A Ti_Hf-Liᵢ pair in monoclinic HfO₂ (space group P2₁/c) (μ_tot(q = +1) = 0 μB, μ_tot(q = 0) = 1 μB) was studied in DD-r²SCAN (remark: such barriers missed their lab check, and real ones can be far lower), where its Eb (Marcus), electron capture, q = +1 equals 0.73 eV.

Within HISS, a Mg_Si-Cᵢ pair in 4H-SiC (space group P6₃mc) (Si(k) site, total magnetization 0 μ_B (q = 0) and 1 μ_B (q = -1)) (remark: other motions may carry the capture; such barriers missed their lab check, and real ones can be far lower) is found to have an Eb (Marcus), electron capture, q = 0 of 0.17 eV.

Within HSE06, the point defect C_O in MgO (space group Fm-3m) (μ_tot(q = +1) = 3 μB, μ_tot(q = 0) = 2 μB) (remark: such barriers missed their lab check, and real ones can be far lower) is found to have an Eb (Marcus), electron capture, q = +1 of 1.77 eV, a hole capture barrier Eb (classical, CCD, initial charge state q = 0) of 0.40 eV and a Marcus barrier for hole capture in charge state 0 of 0.34 eV.

Within r2SCAN, the point defect Li_Al in wurtzite AlN (space group P6₃mc) (total magnetic moment 3 μB for q = +1 and 2 μB for q = 0, metastable configuration at q = 0) (remark: the spin is unsure; the carrier changes its orbital on the way; from an extrapolated curve; such barriers missed their lab check, and real ones can be far lower) is found to have a Marcus barrier for hole capture in charge state 0 of 0.09 eV.

Within r2SCAN, the point defect As_O in baddeleyite (ZrO₂) (on O bonded to 3 Zr at 2.09 Å on average, magnetization 1 μB per cell at charge +6 and 0 μB per cell at charge +5, not the lowest-energy form at charge +5) (remark: it has rearranged away from the named sites; one charge is never the lowest (negative U); an unsure charge correction; from an extrapolated curve; such barriers missed their lab check, and real ones can be far lower) is found to have an Eb (Marcus), electron capture, q = +6 of 1.19 eV.

Within DD-r²SCAN, a Zr_Si-V_O pair in α-quartz SiO₂ (μ_tot(q = 0) = 0 μB, μ_tot(q = -1) = 1 μB) (remark: such barriers missed their lab check, and real ones can be far lower) is found to have an Eb (Marcus), electron capture, q = 0 of 0.23 eV.

The point defect Ir_In in bixbyite In₂O₃ (space group Ia-3) (indium site having 6 oxygen neighbours, mean distance 2.18 Å, excess of spin-up over spin-down worth 1 μB at charge +1 and 0 μB at charge 0) was studied in DD-r²SCAN (remark: the carrier changes its orbital on the way; the host also self-traps holes; such barriers missed their lab check, and real ones can be far lower), where its Marcus barrier for hole capture in charge state 0 equals 1.15 eV.

A Hᵢ-Hᵢ pair in beta-Si₃N₄ (space group P6₃/m) (total magnetic moment 1 μB for q = -1 and 0 μB for q = -2, metastable configuration at q = -1) was studied in DD-r²SCAN (remark: one charge is never the lowest (negative U); the pair isn't bound at some charges; other motions may carry the capture; the carrier moves to other atoms on the way, and a lower barrier may exist; such barriers missed their lab check, and real ones can be far lower), where its Marcus barrier for hole capture in charge state -2 equals 0.44 eV.

A Li_Ga-O_N pair in wurtzite GaN (space group P6₃mc) (μ_tot(q = +1) = 2 μB, μ_tot(q = 0) = 1 μB) was studied in r2SCAN (remark: the carrier changes its orbital on the way; one charge would lose its carrier to a band; from an extrapolated curve; such barriers missed their lab check, and real ones can be far lower), where its Marcus barrier for hole capture in charge state 0 equals 0.12 eV.

Within DD-r²SCAN, a F_O-V_Ga pair in beta-Ga₂O₃ (Ga site with 4 O neighbours at a mean 1.84 Å and O site with 3 Ga neighbours at a mean 1.91 Å, magnetic moment 3 μ_B at q = +1 and 2 μ_B at q = 0, metastable configuration at q = 0) (remark: the spin is unsure; such barriers missed their lab check, and real ones can be far lower) is found to have an Eb (Marcus), electron capture, q = +1 of 0.87 eV.

Within HSE06, the point defect Wᵢ in cubic GaAs (μ_tot(q = +3) = 3 μB, μ_tot(q = +2) = 2 μB) (remark: such barriers missed their lab check, and real ones can be far lower) is found to have an Eb (Marcus), electron capture, q = +3 of 2.09 eV, a hole capture barrier Eb (classical, CCD, initial charge state q = +2) of 0.03 eV and a Marcus barrier for hole capture in charge state +2 of 0.03 eV.

The point defect In_P in zinc-blende InP (space group F-43m) (μ_tot(q = +4) = 0 μB, μ_tot(q = +3) = 1 μB) was studied in HISS (remark: one charge is never the lowest (negative U); the carrier changes its orbital on the way; such barriers missed their lab check, and real ones can be far lower), where its Eb (Marcus), electron capture, q = +4 equals 0.20 eV, its hole capture barrier Eb (classical, CCD, initial charge state q = +3) equals 0.01 eV and its Marcus barrier for hole capture in charge state +3 equals 0.00 eV.

A Sb_Si-Sb_Si pair in c-Si (μ_tot(q = +2) = 0 μB, μ_tot(q = +1) = 1 μB) was studied in HSE06 (remark: the pair isn't bound at some charges; depends on the cell's size; such barriers missed their lab check, and real ones can be far lower), where its Eb (Marcus), electron capture, q = +2 equals 1.18 eV.

The point defect Cu_Ti in anatase TiO₂ (space group I4₁/amd) (μ_tot(q = -1) = 2 μB, μ_tot(q = -2) = 1 μB) was studied in DD-r²SCAN (remark: the carrier changes its orbital on the way; the host also self-traps holes; such barriers missed their lab check, and real ones can be far lower), where its Marcus barrier for hole capture in charge state -2 equals 0.22 eV.

A Sn_In-Zn_Ga pair in InGaZnO₄ (space group P2/m) (cation-ordered structure, In site coordinated by 6 O, average distance 2.19 Å, total magnetic moment 1 μB for q = +1 and 0 μB for q = 0) was studied in HSE06 (remark: from an extrapolated curve; such barriers missed their lab check, and real ones can be far lower), where its Eb (Marcus), electron capture, q = +1 equals 0.81 eV, its hole capture barrier Eb (classical, CCD, initial charge state q = 0) equals 0.06 eV and its Marcus barrier for hole capture in charge state 0 equals 0.08 eV.

The point defect Ti_Y in bixbyite Y₂O₃ (yttrium site having 6 oxygen neighbours, mean distance 2.28 Å, excess of spin-up over spin-down worth 1 μB at charge 0 and 2 μB at charge -1) was studied in HSE06 (remark: from an extrapolated curve; such barriers missed their lab check, and real ones can be far lower), where its Eb (Marcus), electron capture, q = 0 equals 0.13 eV.

Within HISS, an Al_Zr-Hᵢ pair in ordered Hf₀.₅Zr₀.₅O₂ (space group Pc) (total magnetic moment 1 μB for q = -1 and 0 μB for q = -2, metastable configuration at q = -2) (remark: one charge is never the lowest (negative U); from an extrapolated curve; such barriers missed their lab check, and real ones can be far lower) is found to have an Eb (Marcus), electron capture, q = -1 of 0.20 eV.

The point defect Al_Ge in tetragonal GeO₂ (μ_tot(q = 0) = 1 μB, μ_tot(q = -1) = 0 μB) was studied in HISS (remark: from an extrapolated curve; such barriers missed their lab check, and real ones can be far lower), where its Eb (Marcus), electron capture, q = 0 equals 1.18 eV, its hole capture barrier Eb (classical, CCD, initial charge state q = -1) equals 0.07 eV and its Marcus barrier for hole capture in charge state -1 equals 0.07 eV.